Computed values

According to DFT (PBEsol), a neutral Ga interstitial (Ga_i) in Ga3AlAs4 (Amm2) (cell size N_atoms = 32) has a maximum host-atom displacement of 0.209 Å. At the DFT (PBE) level, a neutral Fe interstitial (Fe_i) in barium monoferrite (BaFe2S4) (cell size N_atoms = 28) shows a maximum host-atom displacement of 0.621 Å.